Computed values

| crystal | symmetry | system | functional | remark | electron affinity [eV] | experiment |
|---|---|---|---|---|---|---|
| MgPb₄Se₅(110) slab | C2/m, no. 12 | 12.0 Å thick | WC | - | 3.46 | - |
| Sb6S2Te7 | C2/m | (100) surface, 8.3 Å film | DFT-r2SCAN | - | 4.08 | - |
| AlBiSe | P2₁/m, no. 11 | two-dimensional crystal, thickness 1 layer | rVV10 | - | 3.45 | - |
| Cs2AgVS4 | Fddd | (010) surface, 7.0 Å film | DFT-PBEsol | - | 3.04 | - |
| In₃SeF₇ | - | two-dimensional crystal | DFT (LDA) | doubtful | 4.86 | - |
| ordered Hf₀.₅Zr₀.₅S₁.₅Se₀.₅ | C2/m, no. 12 | two-dimensional crystal, 3L | HSEsol | - | 5.22 | - |
| Pd2Se3 | - | neutral Pd-on-Se antisite (3-fold site) in a sheet, 20-atom cell | HLE16 | - | 6.03 | - |
| lithium cyanamide (Li₂CN₂) | I4/mmm, no. 139 | (100) surface plane, 5.5 Å thick | PBE0@PBE | - | 0.97 | - |
| Pb₂CdSnSe₄(11-20) slab | R3m, no. 160 | 8.4 Å thick | DFT-PBEsol | - | 3.76 | - |
| SrGaBi | Pnma | (100) surface, 12.5 Å film | DFT-PBEsol | - | 3.91 | - |
| HCdOF | - | (010) film, about 11 Å thick (on the ordered crystal's own axes), with Br for the outermost F | DFT-r2SCAN | - | 5.02 | - |
| La₅As₄Bi(110) slab | I4/mmm, no. 139 | 6.2 Å thick | HSE12s | - | 3.64 | - |
| Cu₂FeAlO₄(10-10) slab | P-3m1, no. 164 | 9.8 Å thick | DFT-HSE06 | doubtful: this k-mesh is coarse for a metal | 4.24 | - |
| BeZn₃Te₄(100) slab | I-42m, no. 121 | 11.9 Å thick | DFT-PBEsol | - | 4.46 | - |
| Li₃Ba₂NbN₄(001) slab | C2/c, no. 15 | 19.1 Å thick | DFT-PBEsol | - | 1.33 | - |
| Cd2Hg3Te5 | Imm2 | (100) surface, 9.2 Å film | DFT-HSE06 | - | 3.94 | - |
| potassium hexafluoronickelate(IV) (K₂NiF₆) | Fm-3m, no. 225 | (110) surface plane, 11.4 Å thick | DFT (LDA) | - | 6.47 | - |
| In₃PAs₂(100) slab | Imm2, no. 44 | 4.3 Å thick | DFT-PBEsol | - | 3.62 | - |
| Sn₂HgS₃(100) slab | I4/mmm, no. 139 | 8.1 Å thick | DFT-r2SCAN | - | 3.53 | - |
| PbF₃ | - | (001)-oriented film, approximately 9 Å thick | MVS | - | 5.41 | - |
| indium(III) telluride (In₂Te₃) | R-3c, no. 167 | (10-11) surface plane, 6.1 Å thick | HSEsol | doubtful: this k-mesh is coarse for a metal | 4.54 | - |
| MgAg₂TiSe₄(100) slab | I-4, no. 82 | 11.8 Å thick | DFT-PBEsol | - | 4.67 | - |
| SrRuFeO6 | P312 | (11-20) surface, 10.1 Å film | DFT-PBEsol | doubtful: the cell isn't fully relaxed | 5.40 | - |
| ordered In₀.₅Al₀.₅P₀.₂₅Sb₀.₇₅(010) slab | Cm, no. 8 | 8.7 Å thick | DFT-r2SCAN | - | 3.91 | - |
| CaCuAs(11-20) slab | P-6m2, no. 187 | 8.1 Å thick | DFT-HSE06 | - | 3.30 | - |
| Ag₂HgGeSe₂Te₂(110) slab | Fmm2, no. 42 | 9.2 Å thick | DFT-r2SCAN | - | 4.21 | - |
| SrGa₂Si₂(11-20) slab | P-3m1, no. 164 | 4.2 Å thick | sX-LDA | doubtful: this k-mesh is coarse for a metal | 3.48 | - |
| Rb2PoCl6 | I4/m | (101) surface, 6.0 Å film | DFT-PBEsol | - | 3.40 | - |
| Hg₂ZnS₃(010) slab | Cmc2₁, no. 36 | 7.0 Å thick | optB88-vdW | - | 4.76 | - |
| silver chloride (AgCl) | P4₂/mnm, no. 136 | (100) surface plane, 14.1 Å thick | DFT-HSE06 | - | 4.38 | AgCl (Fm-3m): electron affinity = 3 eV |
| LaNiBi(110) slab | F-43m, no. 216 | 7.0 Å thick | HSEsol | - | 3.39 | - |
| Cu₂SnCl₆ | R3, no. 146 | two-dimensional crystal, thickness 1 layer | HISS | - | 4.45 | - |